First-principles data

1. Y3Fe2Zn (space group P4/mmm): HSE (remark: doubtful) formation energy -0.10 eV per atom
2. CaGa2Si2 (space group P-3m1), in the LaGa2Si2 lattice: HSEsol+SOC density of states within about 0.2 eV of the Fermi level 0.225 states/eV per atom
3. BaMg2As2 (space group I4/mmm): PET-OMAD-S (machine-learned potential) elastic constant C44 14.29 GPa, Poisson's ratio (Hill average) 0.239, longitudinal speed of sound in a polycrystal 4.144 km/s, transverse speed of sound in a polycrystal 2.426 km/s, elastic Debye temperature 273.3 K
4. ZrSe2I2 (space group C2/m): rVV10 lowest optical phonon at the zone centre (negative if imaginary) 43.07 cm⁻¹